Task: estimate the DFT-PBEsol result for CdAs2 (Pna21).
Answer: volume 27.0 Å^3/atom

Task: estimate the PBEsol+U result for TiZrSrBaO6 (#216).
Answer: volume 13.4 Å^3/atom

Task: estimate the DFT (r2SCAN) result for Pd3CuSr2P4 (#115).
Answer: ΔHf -0.79 eV atom⁻¹

Task: estimate the HSEsol result for Al3N2As (#119) (+1.5% (001) biaxial strain).
Answer: calculated energy band gap 0.54 eV

Task: estimate the GLLB-SC result for ZnTl2F4 (#139) (-1% (001) biaxial strain).
Answer: calculated Eg (direct) 6.445 eV

Task: estimate the PET-OMAD-S (machine-learned potential) result for CuBSSe (#9).
Answer: volume 15.1 Å^3/atom

Q: What does PET-OMat-S+D3(BJ) (machine-learned potential) give for MgZn6S6Se (R3m) (-2% biaxial strain in the (0001) plane)?
A: The volume is 19.7 Å^3/atom.

Task: estimate the DFT (r2SCAN) result for Rb3SiH7 (P4/mbm).
Answer: volume 15.8 Å^3/atom

Task: estimate the CHGNet 0.3.0 (machine-learned potential) result for SnZrLaKO6 (#82) (-1% (110) biaxial strain).
Answer: volume 13.9 Å^3/atom

Q: What does DFT (r2SCAN) give for Pb7Nb10 (#162) (-1.6% (0001) biaxial strain)?
A: The lattice constant a is 8.143 Å, the length of lattice vector c is 6.210 Å, the density ρ is 11.08 g/cc, the average nearest-neighbor distance is 2.845 Å, the minimum distance from Pb to its nearest neighbors is 2.861 Å and the distance from lead to the furthest atom in its first coordination sphere is 3.835 Å.

Task: estimate the hybrid DFT (HSE06) result for ZnSnBi2 (Fm-3m).
Answer: DOS near EF (about ±0.2 eV) 0.543 states/eV per atom and mean carrier speed at the Fermi energy 9.824 10⁵ m/s

Task: estimate the PET-OMAD-S (machine-learned potential) result for Pb5C2Ge3 (R3m) (remark: without LO-TO splitting).
Answer: ω_max(Γ) 446 cm⁻¹

Task: estimate the PBE0 result for In2Ba3O6 (#139).
Answer: calculated Eg (direct) 3.478 eV

Task: estimate the r²SCAN+D3(BJ) result for LiH4PCO3 (#14) (remark: doubtful).
Answer: hole effective mass (harmonic mean over directions) 4.129 mₑ

Task: estimate the DFT (r2SCAN) result for a 2D sheet of SnS2 (+2.4% in-plane biaxial strain).
Answer: CBM depth below vacuum 5.28 eV

Task: estimate the DFT (r2SCAN) result for AgTa2O6 (#2).
Answer: refractive index n (λ = 193 nm) 2.269 and optical constant k at λ = 193 nm 1.200